Simulation summary

r2SCAN+rVV10 on rescaled rev-vdW-DF2 geometries gives N in place of one Mo atom 1.7 Å below the Si-terminated hexagonal MoSi2(10-11) surface (N relaxes off the site) (remark: the same calculation in rev-vdW-DF2 missed its lab check on pure metals; metastable, as a structure with a displaced host atom lies lower) a formation energy of substitutional N at the Mo site relative to NH₃(g) − 3/2 H₂(g) and Mo(s) of 2.72 eV and a seg. energy (ref. like site at depth 4.6 Å, negative favors this site) of -1.99 eV.
r2SCAN+rVV10 on rescaled rev-vdW-DF2 geometries predicts that Ni-doped Rh(110) (one substitutional dopant, site 5.2 Å below the surface) (remark: the same calculation in rev-vdW-DF2 missed its lab check on pure metals) has a substitution energy E_sub (Ni from FM bulk Ni, Rh to bulk Rh) of 0.21 eV.
r2SCAN+rVV10 on rescaled rev-vdW-DF2 geometries predicts that Ti in place of one Ru atom in the top plane of the Ru(10-10) surface (remark: the same calculation in rev-vdW-DF2 missed its lab check on pure metals) has a Ti_Ru defect formation energy with chemical potentials from solid Ti and solid Ru of -1.80 eV and a seg. energy (ref. like site at depth 4.6 Å, negative favors this site) of -0.65 eV.
r2SCAN+rVV10 on rescaled rev-vdW-DF2 geometries predicts that I in place of one Co atom in the top plane of the Co/Si-terminated CoSi2(110) surface (I relaxes off the site) (remark: the same calculation in rev-vdW-DF2 missed its lab check on pure metals) has a substitution energy with I referenced to HI(g) − ½ H₂(g) and Co to ferromagnetic bulk Co of -0.29 eV and a seg. energy (ref. like site at depth 3.8 Å, negative favors this site) of -5.45 eV.
rev-vdW-DF2 predicts that C_Ta in TaSi₂(101̄2) (Si-terminated, site depth 3.3 Å) (structural relaxation displaces carbon from the site) (remark: this method missed its lab check on pure metals; a host atom moved far off its site) has a ΔE for host + CH₄(g) → host with C in place of one Ta + 2 H₂(g) + Ta(s) of 5.44 eV.
BEEF-vdW on rescaled rev-vdW-DF2 geometries predicts that In in place of one Pd atom in the top plane of the Pd(100) surface (remark: the same calculation in rev-vdW-DF2 missed its lab check on pure metals) has a formation energy of substitutional In at the Pd site relative to InH₃(g) − 3/2 H₂(g) and Pd(s) of -4.07 eV and a seg. energy (ref. like site at depth 3.9 Å, negative favors this site) of -0.09 eV.
BEEF-vdW on rescaled rev-vdW-DF2 geometries gives Sb-doped Mo(110) (one substitutional dopant, site 4.4 Å below the surface) (remark: the same calculation in rev-vdW-DF2 missed its lab check on pure metals) a formation energy of substitutional Sb at the Mo site relative to SbH₃(g) − 3/2 H₂(g) and Mo(s) of -0.58 eV.
r2SCAN+rVV10 on rescaled rev-vdW-DF2 geometries gives I-doped Cu(100) (one substitutional dopant, site 3.6 Å below the surface) (remark: the same calculation in rev-vdW-DF2 missed its lab check on pure metals) a substitution energy ΔE_sub (I source: HI gas minus 0.5 H₂, Cu sink: solid Cu) of 2.83 eV and a seg. energy (ref. like site at depth 5.4 Å, negative favors this site) of 0.16 eV.
r2SCAN+rVV10 on rescaled rev-vdW-DF2 geometries predicts that Cl replacing one Ni atom at a depth of 3.8 Å in Ni-terminated δ-Ni₂Si(100) (indexed with b < a < c, Cl off-site after relaxation) (remark: the same calculation in rev-vdW-DF2 missed its lab check on pure metals; the clean slab may be magnetic) has a substitution energy with Cl referenced to HCl(g) − ½ H₂(g) and Ni to ferromagnetic bulk Ni of 4.56 eV.
RPBE on rescaled rev-vdW-DF2 geometries predicts that In in place of one W atom in the top plane of the W(100) surface (remark: the same calculation in rev-vdW-DF2 missed its lab check on pure metals) has a formation energy of substitutional In at the W site relative to InH₃(g) − 3/2 H₂(g) and W(s) of -3.02 eV and a seg. energy (ref. like site at depth 4.6 Å, negative favors this site) of -3.69 eV.
r2SCAN+rVV10 on rescaled rev-vdW-DF2 geometries gives Si-doped Ti(0001) (one substitutional dopant, site 2.2 Å below the surface) (remark: the same calculation in rev-vdW-DF2 missed its lab check on pure metals; magnetic, but relaxed without spin) a Si_Ti defect formation energy with chemical potentials from solid Si and solid Ti of -1.62 eV and a seg. energy (ref. like site at depth 4.5 Å, negative favors this site) of 0.17 eV.
rev-vdW-DF2 gives O in place of one Ti atom 4.7 Å below the Si-terminated C54-TiSi2(111) surface (axes a < b < c, O relaxes off the site) (remark: this method missed its lab check on pure metals; the clean surface is partly reconstructed) a substitutional formation energy E_f (μ_O from gaseous H₂O minus H₂, μ_Ti from bulk solid Ti) of 3.37 eV.